DFT results

Experimentally, Zn2SiO4 (R-3) has a band gap of 5.4 eV (willemite). r2SCANh gives willemite (Zn2SiO4) a theoretical band gap of 4.5 eV.